RbFeBr3 [P-1, No. 2] by HSE06 → sizes of the largest moments within atomic spheres (Fe) 3.56 μB; vs experiment: RbFeBr3 (P63cm): ordered moment 2.2 μB (powder, for Fe, 1.7 K, triangular model, all Fe moments equal; collinear model fits equally well, neutron diffraction)
SrAg3F6 [Cmmm, No. 65] by HSE06 → sizes of the largest moments within atomic spheres (Ag) 0.55 μB, sizes of the largest moments within atomic spheres (F) 0.10 μB
ScV2O4 [I41/amd, No. 141] by HSE06 → sizes of the largest moments within atomic spheres (V) 1.85 μB
2H-NbTe2 by HSE06 → sizes of the largest moments within atomic spheres (Nb) 0.69 μB